Compound	Space group	Case	Method	Remark	Result	experiment
CoAlB2O6	C2/c	-	r2SCAN+U	-	volume 7 Å³ per atom	-
(011) AgF₅Mg surface	Imma	-	r2SCAN meta-GGA	-	ionization potential 8.8 eV	-
Al6TeO12	P-1	-	Boltzmann equation in r2SCAN	-	share of the lattice thermal conductivity that is tunnelling between modes at 300 K by the Boltzmann equation in r2SCAN 4.69 %; ratio of the best direction's lattice thermal conductivity to the worst's at 300 K by the Boltzmann equation in r2SCAN 2.10; lattice thermal conductivity in r2SCAN at 300 K in the worst direction 10.1 W/(m K); mean width of the phonons, as a share of their frequency, at 300 K by the Boltzmann equation in r2SCAN 0.78 %; mean lattice thermal conductivity at 300 K by the Boltzmann equation in r2SCAN 15.84 W/(m K)	-
BiCoO(PO4)	P21/c	-	r2SCAN+U, with HSE06's ε∞	-	highest vibration at Γ, with the longitudinal shift 1117 cm⁻¹; largest principal refractive index 1.94	-
PrAu3In2	P63/mmc	-	DFT (PBEsol)	-	bulk modulus 96 GPa	-
Ac₂O₂Te	I4/mmm	-	Meep, on r2SCAN+rVV10 with the gap of HSE06	-	efficiency of a flat lens's zone at 532 nm 62 %	-
ordered LaTa₀.₅Nb₀.₅ON₂	Pmn2₁	-	HSE06 hybrid DFT	-	volume 13 Å³ per atom	-
ThPo2Te3	Cmcm	-	r2SCAN+D4	-	formation energy -0.7 eV per atom	-
(11-20) NiO₃Ti surface	R3c	-	r2SCAN meta-GGA	-	ionization potential 6.3 eV	-
PrZn3P3	P63/mmc	-	r2SCAN meta-GGA	-	density 5.05 g/cm³; energy above competing phases -22 meV/atom	-
Al₅C₆Mg₃Sc	P31m	-	r2SCANh	-	net magnetic moment 0.0 μB per atom	-
O₇Pt₃Zn	P-1	temperature: 300	Boltzmann equation in PET-MAD, on a structure that the potential relaxed and DFT didn't	-	share of the lattice thermal conductivity that is tunnelling between modes at 300 K by the Boltzmann equation in a learned potential 1.00 %; share of the heat-carrying phonons' scattering that is by four-phonon collisions at 300 K by the Boltzmann equation in a learned potential 6.0 %; free path beyond which half of the heat is carried at 300 K by the Boltzmann equation in a learned potential 242.5 nm; lattice thermal conductivity along a at 300 K by the Boltzmann equation in a learned potential 69.62 W/(m K); lattice thermal conductivity along b at 300 K by the Boltzmann equation in a learned potential 59.47 W/(m K); lattice thermal conductivity along c at 300 K by the Boltzmann equation in a learned potential 32.62 W/(m K)	-
NTi₃Zn	Pm-3m	-	DFT (PBEsol)	-	volume 13 Å³ per atom	-
ordered In₁.₂Ga₀.₈Te₅	P4/m	-	an independent-particle absorption spectrum (r2SCAN+rVV10, shifted to HSE06's gap)	by direct transitions alone, 0.12 eV above the indirect gap	photon energy at which absorption reaches 1 per μm 1.60 eV	-
Fe₂O₄Zn	Fd-3m	temperature: 300	Boltzmann equation in PET-OMat, on a structure that the potential relaxed and DFT didn't	-	mean lattice thermal conductivity at 300 K by the Boltzmann equation in a learned potential 18.10 W/(m K); lattice thermal conductivity in its best direction at 300 K by the Boltzmann equation in a learned potential 18.10 W/(m K); lattice thermal conductivity in its worst direction at 300 K by the Boltzmann equation in a learned potential 18.10 W/(m K); ratio of the best direction's lattice thermal conductivity to the worst's at 300 K by the Boltzmann equation in a learned potential 1.00; mean lattice thermal conductivity with one isotope of each element at 300 K by the Boltzmann equation in a learned potential 18.37 W/(m K); mean width of the phonons, as a share of their frequency, at 300 K by the Boltzmann equation in a learned potential 1.62 %	thermal conductivity 6.28 W/(m K) (normal spinel, 298 K, approximate value)
O₉Pb₂Pd₃	I23	-	r2SCAN meta-GGA	-	bulk modulus 64 GPa	-
As₂Ca₃F₄	Pmm2	-	r2SCAN meta-GGA	-	formation energy -3.1 eV per atom	-
Ti2SnO5	Cmcm	-	r2SCAN meta-GGA	-	volume 12 Å³ per atom	-
Ba₂Ge₃O₈	P-3	-	r2SCAN meta-GGA	-	shear modulus 37 GPa; Young's modulus 97 GPa	-
(011) Ag₂GeMgTe₄ surface	Pc	-	r2SCAN+rVV10	-	surface energy 0.3 J/m²	-
MgN₂Ti	R-3m	-	r2SCAN meta-GGA	-	density 4.27 g/cm³; energy above competing phases -120 meV/atom; cohesive energy 5.56 eV/atom	-
CdI	P6₃/mmc	temperature: 300	r2SCAN+rVV10	-	lattice thermal conductivity in its best direction at 300 K by the Boltzmann equation in r2SCAN 1.23 W/(m K); mean lattice thermal conductivity with one isotope of each element at 300 K by the Boltzmann equation in r2SCAN 1.01 W/(m K); share of the heat-carrying phonons' scattering that is by four-phonon collisions at 300 K by the Boltzmann equation in r2SCAN 25.5 %; free path beyond which half of the heat is carried at 300 K by the Boltzmann equation in r2SCAN 28.6 nm; lattice thermal conductivity along a at 300 K by the Boltzmann equation in r2SCAN 1.23 W/(m K); lattice thermal conductivity along b at 300 K by the Boltzmann equation in r2SCAN 1.23 W/(m K)	-
(10-10) GaLiNi surface	P-3m1	no spin	r2SCAN meta-GGA	-	work function 2.6 eV	-
Co₃S₄Zn	P3m1	-	Boltzmann equation in r2SCAN	-	share of the lattice thermal conductivity that is tunnelling between modes at 300 K by the Boltzmann equation in r2SCAN 0.34 %; mean width of the phonons, as a share of their frequency, at 300 K by the Boltzmann equation in r2SCAN 1.14 %	-